DFT results

Q: What does PBE0 give for ScInO3 (P6_3/mmc, no. 194)?
A: The calculated bandgap is 4.4 eV.

Task: estimate the r2SCAN result for Ga2AlInN3P (Pm, no. 6) (-1% biaxial strain in the (001) plane).
Answer: a-axis length 5.572 Å, b-axis lattice constant 3.395 Å, c-axis lattice parameter 5.932 Å, crystal density 5.243 g/cc, average nearest-neighbor distance ⟨d_NN⟩ 2.006 Å and minimum first-shell coordination distance d_min of In 2.113 Å

Experiment gives unstrained TiO2 (anatase, I41/amd) a smallest direct gap of 3.5 eV.
Task: estimate the B3LYP result for anatase titania (I4_1/amd, no. 141) (-1.6% biaxial strain in the (100) plane).
Answer: calculated smallest valence-to-conduction band gap at the same k-point 4.158 eV

Task: estimate the rSCAN result for InBN2 (R-3m, no. 166).
Answer: calculated smallest valence-to-conduction band gap at the same k-point 0.896 eV

Task: estimate the PBEsol result for SnTiBiNaO6 (R3, no. 146) (-2% uniaxial strain along [11-20]).
Answer: c-axis lattice parameter 13.95 Å, crystal density 6.752 g/cc, average nearest-neighbor distance ⟨d_NN⟩ 2.042 Å, minimum first-shell coordination distance d_min of Sn 2.020 Å, maximum distance from Sn to its first-shell neighbors 2.130 Å and average Poisson strain 0.717 %

Task: estimate the HSE06 result for ScGe2SbS5 (P3m1).
Answer: calculated smallest valence-to-conduction band gap at the same k-point 1.095 eV

Task: estimate the PBE result for W2VCN2 (Amm2, no. 38).
Answer: DOS within ~0.2 eV of E_F 0.343 states/eV per atom

Task: estimate the MACE-MPA-0 (machine-learned potential) result for Al7Cu4CoIr4 (Cmm2, no. 35) (-1.5% biaxial strain in the (100) plane).
Answer: strain energy per atom 6.504 meV/atom and average in-plane stress (tensile positive) -5.241 GPa